Computed values

Calculations on neutral Ru_Co (site 2 of 2) in orthorhombic MoRu₄Co₃ (Cmm2) (simulation box of 32 atoms) with DFT-PBEsol yield a mean outward relaxation of the nearest neighbours around the defect of 0.020 Å and a largest displacement magnitude among host-lattice atoms of 0.036 Å.